Computed values

Calculations on a surface Co atom (bonded to H and 9 Co; level with the adsorbate-free surface's top heavy atom; one of 4 alike) beside reacted SiH2Cl2 (split into Cl2Si (on Co) and 2 × H (on Co)) on clean Co(0001) (adsorption density 1.19 nm⁻²) with r²SCAN ΔSCF on r²SCAN+rVV10 geometries (remark: its lab check passed, but had no case like this; its calibration, in a metal, may not carry over; other products may be lower; about the mean of a spin-split line) yield a Co 2p3/2 core-electron binding energy (CEBE) from EF on a scale anchored to one measured line of 778.39 eV.
Calculations on a slab model of the monoclinic HfO2 (010) surface (P21/c, free-standing, 6 cation layers) (bare 1×2 slab) with r²SCAN+rVV10 (remark: not checked against measurements) yield an interlayer spacing between cation layers 1 and 2 (numbered from the surface, averaged over both faces) of 2.380 Å, an interlayer spacing between cation layers 2 and 3 (numbered from the surface, averaged over both faces) of 2.642 Å and an interlayer spacing between cation layers 3 and 4 (numbered from the surface, averaged over both faces) of 2.571 Å.
Calculations on tricarbonyl(cycloheptatriene)molybdenum adsorbed on a full inhibitor layer of butanal (bound by butanal → C4H7O* + ½ H2; 5.6 per nm²), less one molecule per cell, on bare (100) face of TiN (in-plane cell area 1.78 nm², pressure of the gas 10 Pa) with transition-state theory on optB88-vdW//r²SCAN+rVV10 (remark: not checked against measurements; with estimated vibrations) yield a log10 of the equilibrium fractional coverage by the intact molecule at 250 °C, ignoring reactions of -6.9.
Calculations on the reaction O-H* + AlMe3 → O-AlMe2* + CH4 (AlMe3 = trimethylaluminium) at a full inhibitor layer of bis(dimethylamino)dimethylsilane (bound by SiMe2(NMe2)2 + H* → SiC4H12N* + C2H7N; 1.8 per nm²) on amorphous Al2O3 with 7.2 OH/nm² (in-plane cell area 1.11 nm², pressure of the gas 10 Pa) with transition-state theory on rev-vdW-DF2//r²SCAN+rVV10 (remark: not checked against measurements; one patch of a glass that a learned potential made; the slab has a lower form; with estimated vibrations) yield a log10 of the net turnover frequency in s⁻¹ at 150 °C, neglecting competing reactions of 0.9, a log10 of the net turnover frequency in s⁻¹ at 250 °C, neglecting competing reactions of 1.7 and a log10 of the net turnover frequency in s⁻¹ at 350 °C, neglecting competing reactions of 1.1.
Calculations on the I3 stacking fault, also called T2, on the (0001) plane in CdSe (space group P63mc, No. 186) (with a periodicity of 57 Å) with DFT (r2SCAN) (remark: not checked against measurements) yield a calculated band gap reduction of 0.014 eV, a ΔEv relative to the perfect crystal of 0.003 eV and a ΔEc relative to the perfect crystal (positive = higher in energy) of -0.011 eV.
Calculations on an O vacancy holding one H (charge 0; as H on metal; the missing O was bonded to 1 In and 3 Ga; nearest metals Ga at 1.8 Å, Ga at 2.0 Å, Ga at 2.4 Å, In at 2.5 Å and Ga at 3.3 Å) in amorphous In-Ga-Zn oxide (In:Ga:Zn = 1:4:1) with hybrid DFT (HSE06) (remark: not checked against measurements; a learned potential made the glass) yield a ΔE vs. the mean of the q+1 and q−1 charge states (state q never stable if ΔE > 0) of 1.08 eV.
Calculations on the 180° domain wall on (10-10) in wurtzite MgS (the zigzag inversion boundary IDB*) with r²SCAN+rVV10 (remark: not checked against measurements; small changes of the gap are unreliable) yield a calculated band gap (of a single domain, on the supercell's k-mesh) of 4.12 eV, a calculated band gap (with the walls, on the supercell's k-mesh) of 4.07 eV, a VBM shift relative to a single domain of 0.06 eV and a conduction band minimum relative to that of a single domain of 0.01 eV.
With hybrid DFT (HSE06), we obtain for a single Nb-for-Zr substitution in a free-standing monolayer of beta-ZrNCl (remark: such sites, shapes and spins missed their lab check) a total spin magnetisation (q = +1) of 0.0 μ_B, a separation between the Nb atom and its closest neighbour, N, for q = +1 of 2.00 Å and a q_Bader(Nb), charge state +1 of 2.49 e.